Computed values

1. ordered V3Sn0.5Si0.5 (Pm-3): r²SCAN isotropic Poisson ratio (VRH) 0.373, longitudinal wave speed cL in a polycrystal 6.158 km s⁻¹, polycrystalline shear wave velocity 2.771 km s⁻¹, Debye temperature from elastic constants 386.9 K
2. ZrRuCoAl (F-43m): r²SCAN isotropic Poisson ratio (VRH) 0.266, longitudinal wave speed cL in a polycrystal 6.506 km s⁻¹, polycrystalline shear wave velocity 3.674 km s⁻¹, Debye temperature from elastic constants 498.5 K